DD-PBE0 on HSE06 geometries run on diamond cubic Si in Fd-3m, Au on Si's site next to interstitial Mn, charge +1, spin 3/2, about C3v symmetry (remark: may be spin-contaminated; sensitive to the k-mesh) finished: summed spin population Σρ(Au) = -0.19 electrons, summed spin population Σρ(Mn) = 3.63 electrons, summed spin population Σρ(Si) = -0.43 electrons